OH-terminated a-SiO2, reconstructed, then dosed with HCl at 2.8 nm⁻², recoil ejection of Cl from the surface, kick along the outward normal to the Cl atom, which has no covalent bonds to the surface and lies 0.25 Å below the highest atom, 1.45 nm² cell at 0 K by r²SCAN molecular dynamics (remark: not checked against measurements; may be off, as the trajectory didn't conserve energy well; a learned potential made the glass) => estimated final outward KE of escaped HCl following a recoil of 1.915 eV 0.03 eV